Crystal; Space group; System; Functional; Remark; Result
HfSiCSn; R3m; -; rVV10; -; volume 18 Å^3/atom
MgCd2ZnSe4; P3m1; -; GGA-PBEsol; doubtful; "orientationally averaged electronic relative permittivity ε_r,∞ 6.791; orientationally averaged refractive index in the long-wavelength limit 2.606"
Sn₃Si₃C₄Ge₂; #156; -; GGA-PBEsol; doubtful: it includes the strain energy of another functional's geometry; E_f 0.4 eV/atom
CdSnTe₃; #160; -; GGA-PBE; -; volume 31 Å^3/atom
Co₄SiGe₃; #146; -; GGA-PBEsol; -; volume 12 Å^3/atom
HfZr₂Se₆; #164; -; GGA-PBEsol; -; volume 23 Å^3/atom
Cs₂CdPbBr₆; #225; biaxially strained by +2% in the (001) plane, cell otherwise fixed; GGA-PBEsol; -; electron effective mass 0.27 m_0
Ba2YNbO6; Fm-3m; -; GGA-PBEsol; doubtful; frequency of the lowest Γ-point optical mode (negative values denote imaginary frequencies) -102.7 cm⁻¹
SnSi₅C₃Ge₃; #156; -; PET-MAD-S 1.6 (machine-learned potential); -; E_f 0.4 eV/atom
spinel zinc aluminum selenide; -; lattice fixed to that of ZnMn₂Se₄; GGA-PBE; -; "mean distance to the closest neighbouring atom 2.513 Å; mean Al-site bond distance (CN = 6) 2.575 Å"
GeSi₇C₈; #156; -; GGA-PBE; -; E_f -0.2 eV/atom
TiPtPd2Si4; Pm; -; GGA-PBE; doubtful: it relaxed to a cell whose proportions differ from the given one's by over 8%; bulk elastic modulus 139 GPa
Co₆Cu; #166; (0001) plane strained biaxially by -2%; GGA-PBEsol; -; magnetic moment per atom 1.3 μ_B/atom
Hf₂V₂S₃Se₅; -; isolated sheet; LDA; doubtful: it includes the strain energy of another functional's geometry; E_f -1.1 eV/atom
orthorhombic magnesium germanium nitride; -; biaxially strained by +1.5% in the (001) plane, cell otherwise fixed; GGA-PBEsol; doubtful; energy difference ΔE with respect to the unstrained lattice 5.993 meV atom⁻¹
YAuAl; #216; -; r²SCAN; -; frequency of the lowest Γ-point optical mode (negative values denote imaginary frequencies) 132.3 cm⁻¹